tetragonal Rb3NbO8 (I-42m) / r2SCAN / computed band gap: 3.33 eV